Simulation summary

P_Te in scandium iridium telluride Sc6IrTe2 [P31m] (1/12 substitution) was studied in PET-OMat-S (machine-learned potential), where its substitution energy equals -0.4 eV. Ni_Sn in pyrite-type SnO2 (1/16 substitution) was studied in HSE06 hybrid DFT (remark: doubtful: it includes the strain energy of another functional's geometry), where its substitution energy equals 4.3 eV. Mn_Fe in Fe-Al compound FeAl2 [Fddd] (1/16 substitution) was studied in r2SCAN meta-GGA (remark: doubtful), where its substitution energy equals -1.9 eV. Fe_Co in yttrium ruthenium cobalt silicide Y2Ru3CoSi4 [P-4m2] (1/4 substitution) was studied in HSE06 hybrid DFT, where its substitution energy equals 1.2 eV.